First-principles data

compound & symmetry & case & theory & remark & result & lab value \\
\hline
GeS2 & I-42d & - & HISS & - & calculated widest DOS gap near the Fermi level E$_F$ 4.277 eV; calculated energy of the lowest unoccupied state relative to the highest occupied state 4.277 eV & GeS2 (amorphous, glass): optical gap 3.2 eV (approximate) \\
TiSn$_2$TaS$_8$ & - & 2D sheet & r2SCAN & - & lattice parameter a 3.538 angstrom; cell parameter along the b axis 12.74 angstrom; thickness t measured between outermost atomic centres 2.908 angstrom & - \\
orthorhombic CuBiSF$_2$ (110) & #63 & 7.3 Å film & PBEsol & - & ionization potential 5.68 eV & - \\
Co$_2$PtNi$_3$Al$_6$ & - & (100) thin film, about 12 Å thick ({102} on the underlying tetragonal axes), with Ru for the outermost Co & PBEsol & - & nearest-neighbor distance averaged over all atoms 2.464 angstrom; thickness t measured between outermost atomic centres 10.69 angstrom; first-neighbor distance from a substitutional site to the film's host atoms 2.453 angstrom & - \\
monoclinic K$_2$MoO$_2$S$_2$ (potassium dithiomolybdate) & #15 & Sb-on-S substitution (SbS), 1 in 8 & SOGGA & doubtful: it includes the strain energy of another functional's geometry & substitution energy 2.95 eV & - \\
orthorhombic ScTaCo$_2$Bi$_2$ (100) & #31 & 8.6 Å film & r2SCAN+rVV10 & - & EA 4.00 eV & - \\
high-temperature barium metasilicate & - & Ge-on-Si substitution (GeSi), 25% Ge & HSE06 & - & calculated widest DOS gap near the Fermi level E$_F$ 5.918 eV; calculated energy of the lowest unoccupied state relative to the highest occupied state 5.918 eV & - \\
cubic Ca$_2$RuH$_6$ (111) & #225 & 8.2 Å film & HSE12s & - & calculated E$_{gap}$ 4.00 eV & - \\
Pd3Se & Cmcm & N substituting for Se, 1 in 8 & PBEsol & - & substitution energy 2.56 eV & - \\
BaRh2In & R-3m & - & HSE06 & doubtful: it includes the strain energy of another functional's geometry & ΔE$_f$ -0.46 eV atom⁻¹ & - \\
triclinic Ga$_2$AlAsSb$_2$ & #1 & - & r2SCAN & - & calculated E$_{gap}$ 0.64 eV & - \\
hexagonal MnAl$_5$ & #182 & - & OFR2 & - & near-Fermi-level density of states (DOS, window half-width ≈ 0.4 eV) 0.419 states/eV per atom & - \\
orthorhombic copper germanate & #51 & Mg-on-Cu substitution (MgCu), 25% Mg & r2SCAN+D3(BJ) & not the ground state & lattice parameter a 8.309 angstrom; cell parameter along the b axis 2.947 angstrom; lattice constant c 4.775 angstrom; ⟨d⟩ from the doped site to its 4 NNs 1.972 angstrom; relative change in volume per atom -0.669 % & - \\
orthorhombic CsAlCl$_4$ (cesium tetrachloroaluminate) & #62 & Te-on-Cl substitution (TeCl) (site 1 of 3), 1 in 32 & PET-OMat-S (machine-learned potential) & - & substitution energy 3.37 eV & - \\
orthorhombic Si$_8$C$_2$Sn$_5$Ge & #38 & - & r2SCAN & - & near-Fermi-level density of states (DOS, window half-width ≈ 0.4 eV) 0.156 states/eV per atom & - \\
hexagonal HfTe (11-20) & #187 & 7.4 Å film & LDA & - & ionization potential 3.89 eV & - \\
orthorhombic InGa$_6$P$_2$As$_5$ & #44 & neutral Ga vacancy (VGa) (site 5 of 6), 28-atom cell, from the pure elements & LDA & doubtful: it includes the strain energy of another functional's geometry & defect formation energy 3.89 eV & - \\
tetragonal Ag$_4$CuAuV$_2$Te$_8$ & #119 & - & rSCAN & doubtful: it includes the strain energy of another functional's geometry & mixing enthalpy with respect to P-42m Ag$_2$CuVTe$_4$ and P-42m Ag$_2$AuVTe$_4$ 1.557 meV/atom & - \\
tetragonal NaFeP (101) & #129 & 9.8 Å film & HSE06 & - & near-Fermi-level density of states (DOS, window half-width ≈ 0.2 eV) 0.155 states/eV per atom; spin polarization ratio near the Fermi energy 29.81 %; maximum spin magnetic moment on a single atom 3.184 Bohr magnetons & - \\
hexagonal CaZnGe & #194 & - & HSE06 & - & near-Fermi-level density of states (DOS, window half-width ≈ 0.2 eV) 0.123 states/eV per atom & - \\
trigonal MnSbTe & #156 & 2D sheet, 1 layer & HISS & - & calculated E$_{gap}$ 0.00 eV & - \\
ZrFe4Al8 & C2/m & neutral Zr-on-Al antisite (14-fold site), 26-atom cell & PBEsol & doubtful: it relaxed to a cell whose proportions differ from the given one's by over 8% & near-Fermi-level density of states (DOS, window half-width ≈ 0.4 eV) 0.573 states/eV per atom; spin polarization ratio near the Fermi energy -16.26 %; net magnetic moment of the simulation cell (spin only) 8.927 Bohr magnetons; maximum spin magnetic moment on a single atom 1.317 Bohr magnetons & - \\
tetragonal NaBiTi$_2$O$_6$ (bismuth sodium titanate) & #99 & neutral Na vacancy (VNa), 40-atom cell, from the pure elements & PET-OMat-S (machine-learned potential) & - & defect formation energy 3.38 eV & - \\
TaVCrCo & I4/mmm & - & r2SCAN & doubtful & average volume per atom 13.5 Å³ per atom & - \\
tetragonal Sr$_2$La$_4$Sn$_3$O$_2$ & #139 & - & PBEsol & - & bulk modulus K 54 GPa & - \\
rhombohedral K$_4$CdBr$_6$ & #167 & neutral K vacancy (VK) (6-fold site), 44-atom cell, from the pure elements & PBEsol & - & defect formation energy 4.47 eV & - \\
Mg5S4Se & I4/mmm & (100) surface, 7.4 Å film & HSE06 & - & specific surface energy 0.83 J/m^2 & - \\
tetragonal Sr$_2$As & #139 & neutral Sr vacancy (VSr) (9-fold site), 30-atom cell & LDA & - & maximum spin magnetic moment on a single atom 0.006 Bohr magnetons & - \\
D03 Fe$_3$Ga & #225 & Hg-on-Ga substitution (HgGa), 1 in 8 & r2SCAN+rVV10 & - & near-Fermi-level density of states (DOS, window half-width ≈ 0.4 eV) 0.745 states/eV per atom; spin polarization ratio near the Fermi energy -55.68 %; net magnetic moment of the simulation cell (spin only) 61.82 Bohr magnetons; maximum spin magnetic moment on a single atom 2.746 Bohr magnetons & - \\
ZrSn3O8 & Immm & - & PBEsol & - & conduction-band effective mass 0.27 m_0 & - \\
MnPdO4 & C2/m & sheet, 1 layer & r2SCAN+rVV10 & not the ground state & nearest-neighbor distance averaged over all atoms 1.921 angstrom; thickness t measured between outermost atomic centres 1.967 angstrom; lattice parameter a 2.927 angstrom; cell parameter along the b axis 5.108 angstrom & - \\
tetragonal ordered Cd$_{0.2}$Zn$_{0.8}$O & #119 & Bi-on-Cd substitution (BiCd), 1 in 5 & TASK & - & calculated widest DOS gap near the Fermi level E$_F$ 1.869 eV; calculated energy of the lowest unoccupied state relative to the highest occupied state 0.000 eV & - \\